Calculated properties

## an adatom of Ti on free-standing monolayer WSe2 (2H) under 2% biaxial compression
r2SCAN+rVV10 results
remark: the same atoms are lower as another defect; not checked against measurements
q = 0 formation energy w.r.t. hcp Ti: 3.34 eV

## substitutional Ga at the B site with an adjacent H adatom in a freestanding h-BN monolayer
HSE06 hybrid DFT results
remark: depends on the cell's size; a lower bound, as the guest's own compounds aren't counted; not checked against measurements
formation energy when neutral (B-rich, with Ga from solid Ga and H from H2 gas): 4.73 eV
formation energy when neutral (N-rich, with Ga from solid Ga and H from H2 gas): 2.06 eV